First-principles data

crystal; space group; system; functional; remark; result
Zn2Te7O16; C2; -; HSE06; -; computed band gap Eg 4.31 eV
Li3Zr4Pt4In3Sn; R3m; -; HSE06, on the structure from r²SCAN+rVV10; -; optical dielectric constant ε∞ calculated with HSE06 15.96
Y3ZrN4; Cmmm; start: r²SCAN; G0W0 from r²SCAN; a lower bound; "G0W0 quasiparticle lifetime of holes 2 eV below the Fermi level 32.9 fs; G0W0 hole inelastic mean free path at 2 eV 12.0 nm"
Na2ZnSn4Ge; Cc; temperature: 300; r2SCAN; -; "largest eigenvalue of κ_lat (r2SCAN, phonon BTE, T = 300 K) 1.05 W/(m K); directionally averaged lattice thermal conductivity κl at room temperature for a monoisotopic composition (Peierls–Boltzmann equation, r2SCAN) 0.99 W/(m K); four-phonon contribution to the total scattering rate of heat-carrying phonons at room temperature (BTE, r2SCAN) 15.0 %; Λ50 at room temperature (phonon BTE, r2SCAN) 38.7 nm; r2SCAN phonon thermal conductivity in the a direction at room temperature from Boltzmann transport theory 1.05 W/(m K); r2SCAN lattice thermal conductivity κL in the b direction at room temperature from the phonon Boltzmann equation 0.98 W/(m K)"